Computed values

At the MACE-MPA-0 (machine-learned potential) level, orthorhombic SnSrHf2O6 [Pmm2] (remark: without LO-TO splitting) shows a maximum zone-center phonon frequency (no LO-TO splitting) of 735 cm-1.
At the HSE06@PBE level, a sheet of GaTe shows a calculated band gap of 2.10 eV.
At the DFT (PBEsol) level, rock-salt silver chloride shows a unit cell dimension a of 5.445 Å, a ρ of 5.898 g/cm³, an avg. NN distance rNN of 2.722 Å, a shortest bond length from Ag to its first coordination sphere of 2.722 Å and a longest center-to-vertex distance in the Ag coordination polyhedron of 2.722 Å. In experiments on it, a = 5.54 Å and the density is 5.589 g/cm³ (273 K, given as specific gravity).
At the DFT (PBEsol) level, monoclinic RuFeTe4 [P2/m] (+2% [010] uniaxial strain, lateral dimensions fixed) (remark: doubtful: the gap is so narrow that the bands may be crossed or inverted) shows a calculated band gap of 0.10 eV.
At the DFT (PBEsol) level, InBeAs [P63/mmc] (remark: doubtful) shows a Hill shear modulus of 28.01 GPa, an isotropic Young's modulus in the Voigt–Reuss–Hill (VRH) scheme of 72.29 GPa, an elastic tensor component C11 of 131.9 GPa, an elastic tensor component C12 of 54.19 GPa, an elastic tensor component C13 of 24.44 GPa and an elastic tensor component C33 of 77.22 GPa.
According to DFT (PBEsol), rhombohedral lanthanum yttrium oxide [R-3c] (at 3 GPa) has a calculated minimum direct band gap of 4.313 eV.
At the DFT (PBE) level, orthorhombic TaSbO5 [Cmcm] (remark: doubtful: it includes the strain energy of another functional's geometry) shows a ΔEf of -1.88 eV atom⁻¹.
At the DFT (PBE) level, CoSO4 [Cmcm] shows a net magnetization of 0.50 μ_B/atom.